AgPd4Se (P21/m) by r²SCAN -> mean atomic volume 16.7 Å3/atom
MnZr2Ge2 (C2/m) by r²SCAN -> mean Bader charge on zirconium atoms 1.33 e, mean Bader charge on manganese atoms 0.10 e, mean Bader charge on germanium atoms -1.38 e
In2SrP2 (P21/m) by r²SCAN+rVV10 -> pressure coefficient of the band gap dE_g/dP 39.8 meV/GPa, theoretical band-gap deformation potential dE_g/d ln V -1.90 eV, theoretical volume deformation potential of the minimum direct band gap -1.95 eV, bulk modulus 47.7 GPa
Sc2MgSiC (P4/mmm) by r²SCAN -> reflectance at a wavelength of 450 nm 49 %, reflectance at a wavelength of 550 nm 49 %, reflectance at a wavelength of 633 nm 45 %, reflectance at a wavelength of 650 nm 45 %
AlAg2Mg6 (Immm) by r²SCAN -> occupation n_4d per Ag atom 9.9, EF-referenced center of mass of the occupied Ag 4d partial DOS -5.72 eV, occupation n_3p per Al atom 3.6, EF-referenced center of mass of the occupied Al 3p partial DOS -2.60 eV
Zn2GeTe4 (I-42m) by r²SCAN+rVV10 -> in-plane (ab) electron effective mass 0.44 m_0, electron effective mass me* along the c direction 0.57 m_0
Ni9CeGe4 (I4/mcm) by r²SCAN -> density of states at the Fermi energy 0.87 per eV per atom
CrV(PO4)2F2 (P-1) by r²SCAN+U shifted to the HSE06 gap -> static refractive index n(0) 2.16, high-frequency dielectric constant 4.68, index of refraction at 589 nm 2.30, long-wavelength birefringence 0.506, birefringence at 589 nm 0.467, direct-transition absorption onset at α = 1 × 10⁴ cm⁻¹ 1.77 eV
BiRhBaSb (Cmcm) by r²SCAN+rVV10 -> mean Bader charge on barium atoms 1.26 e, mean Bader charge on rhodium atoms -0.73 e, mean Bader charge on bismuth atoms -0.55 e, mean Bader charge on antimony atoms 0.03 e
Cu4Zr (I4/m) by r²SCAN -> ΔHf -0.09 eV per atom
InAuPdLa (R3m) by r²SCAN -> energy width ΔE of the hyperbolic window 0.00 eV, average interband ε₂ between 800 and 2500 nm 32
Ga2In2Ag (Ibam) by r²SCAN -> optical dielectric constant (real part, 633 nm) -29, ε2 at 633 nm 24
MoICl3 (Cc) by r²SCAN+U+rVV10 -> theoretical band gap in the presence of spin-orbit coupling 0.00 eV
MgCN2 (R-3m) by r²SCAN+SOC -> r2SCAN gap with SOC 4.29 eV
SrBa2PoO6 (R-3) by r²SCAN -> in-plane (ab) electron effective mass 0.68 m_0, electron effective mass me* along the c direction 0.62 m_0
RhHf (Pnma) by r²SCAN -> occupation n_5d per Hf atom 2.8, EF-referenced center of mass of the occupied Hf 5d partial DOS -2.79 eV, occupation n_4d per Rh atom 8.3, EF-referenced center of mass of the occupied Rh 4d partial DOS -3.07 eV
Cs2HAsO4·2H2O (P21/c) by r²SCAN+SOC -> r2SCAN gap with SOC 4.93 eV
Al3NiLa4O12 (I4/mmm) by r²SCAN+U -> ΔHf -3.37 eV per atom
Sr4BiS2 (Cmcm) by r²SCAN+rVV10 shifted to the HSE06 gap -> theoretical offset of the absorption onset above the band gap 0.25 eV, direct-transition absorption onset at α = 10 × 10⁴ cm⁻¹ 1.29 eV, direct contribution to the absorption coefficient at 589 nm 9.4 per μm, ideal solar cell efficiency η (thickness L = 0.5 μm, direct absorption) 18.1 %
CmPt2Sn (P63/mmc) by r²SCAN -> M_tot 0.00 μB per formula unit
CrNa6Cl8 (I4/mmm) by r²SCAN+U -> energy above the convex hull 2 meV per atom, ρ 2.27 g/cm3
La4SeBr5 (C2/m) by r²SCAN+rVV10 -> daylight transmittance of a 10 nm film 65 %, energy width ΔE of the hyperbolic window 0.31 eV, average interband ε₂ between 800 and 2500 nm 17
Sn3Se4 (R-3m) by r²SCAN+rVV10 -> Drude plasma frequency 2.47 eV, rms Fermi velocity ⟨v_F²⟩^(1/2) 4.21 ×10⁵ m/s, product of electrical resistivity ρ and carrier mean free path λ 37.4 ×10⁻¹⁶ Ω m², lowest plasma frequency ωp 1.71 eV, maximum plasma frequency 2.77 eV, product of resistivity and electron mean free path along the most favourable axis 30.3 ×10⁻¹⁶ Ω m²
Ag2Mg3Y2 (C2/m) by r²SCAN -> mean atomic volume 23.9 Å3/atom